When substitutional W (W_Ge) in Ge (at the measured lattice, charge -1, spin 1/2, about D2d symmetry, nucleus: Ge with 1 W at 2.45 Å and 3 Ge at 2.45 to 2.46 Å, 2.45 Å from the atom with the most spin, mean of 4 alike) is calculated with DFT-HSE06 (remark: the isotropic part lacks core polarization), the isotropic ⁷³Ge hyperfine constant is 19.1 MHz and the ⁷³Ge axial hyperfine parameter b (defined by A∥ = a + 2b) is 0.42 MHz.